Simulation summary

ScPt6Zn (space group P4/mmm), Ag at the Zn position (Ag_Zn), 1 in 4 by PET-MAD-S 1.6 (machine-learned potential) -> substitution energy E_sub 1.57 eV
InSiTe3 (space group P-31m), Fe at the In position (Fe_In), 1 in 6 by r2SCAN+rVV10 -> substitution energy E_sub 1.46 eV
La2Rh3AuSb4 (space group C222), Ca at the La position (Ca_La), 1 in 6 by WC (remark: doubtful: it includes the strain energy of another functional's geometry) -> substitution energy E_sub 1.01 eV
PdGeSe3 (space group C2/m), I substituting for Se (site 1 of 3), 1 in 18 by PBEsol (remark: doubtful: it includes the strain energy of another functional's geometry) -> substitution energy E_sub 0.53 eV
Ga4PAsSb2 (space group I-4), N at the P position (N_P), 1 in 4 by SevenNet-l3i5 (machine-learned potential) -> substitution energy E_sub 1.73 eV
CaCuBi (space group P4/nmm), Sb substituting for Bi, 1 in 8 by PBEsol -> substitution energy E_sub -0.51 eV
CdZn3Te4 (space group P1), Al at the Cd position (Al_Cd), 1 in 4 by PET-OMat-S+D3(BJ) (machine-learned potential) -> substitution energy E_sub 0.36 eV
3R-copper indium oxide, Pd at the In position (Pd_In), 1 in 7 by HSE06 (remark: doubtful: it includes the strain energy of another functional's geometry) -> substitution energy E_sub 3.78 eV
In4BiTe2 (space group I41/amd), Sb at the Bi position (Sb_Bi), 1 in 4 by r2SCAN -> substitution energy E_sub -0.07 eV
L12 Fe3Ga (space group Pm-3m), In at the Ga position (In_Ga), 1 in 8 by r2SCAN+rVV10 -> substitution energy E_sub 1.27 eV
CaZn2Al2 (space group Cmme), Ge at the Al position (Ge_Al) (5-fold site), 1 in 12 by PBEsol -> substitution energy E_sub -0.57 eV
ε-FeSi-type nickel monosilicide, Ir at the Si position (Ir_Si), 1 in 16 by PET-MAD-S 1.6 (machine-learned potential) -> substitution energy E_sub -1.74 eV
HfCoSi (space group Pnma), Mo at the Co position (Mo_Co), 1 in 8 by SOGGA11 -> substitution energy E_sub 1.18 eV
BiTaO4 (space group P-1), Zn substituting for Bi (site 2 of 2), 1 in 4 by r2SCAN (remark: doubtful: it includes the strain energy of another functional's geometry) -> substitution energy E_sub 1.90 eV
Al6P5As (space group C222), Zn at the Al position (Zn_Al) (next to 1 As and 3 P), 1 in 24 by HSE06 (remark: doubtful: it includes the strain energy of another functional's geometry) -> substitution energy E_sub 2.07 eV
Ca2Pt3CuGa4 (space group P-4m2), Sc at the Ca position (Sc_Ca), 1 in 8 by PET-MAD-S 1.6 (machine-learned potential) -> substitution energy E_sub 0.42 eV